formula; case; method; remark; result
Al on Si's site near the interface of SiO2 on the polar faces of Al0.25Ga0.75N; 5.7 Å into the amorphous SiO2 from interface 2, the N face, (000-1), of Al0.25Ga0.75N against SiO2, at a site bonded to 4 O; r2SCAN; "one site in one model; one charge is only metastable; the same calculation in HSE06 missed its lab check"; transition level above valence band of Al0.25Ga0.75N (+1/0) -0.55 eV
V_Al near the Si3N4/Al0.25Ga0.75N interface on the polar faces of Al0.25Ga0.75N; 3.9 Å into Al0.25Ga0.75N from interface 2, N-face Al0.25Ga0.75N (000-1) / Si3N4, 4-fold N coordination; HISS; "one site in one model; the defect moves or rebonds away from this site; the same calculation in HSE06 missed its lab check"; transition level above valence band of Al0.25Ga0.75N (+3/+1) 1.16 eV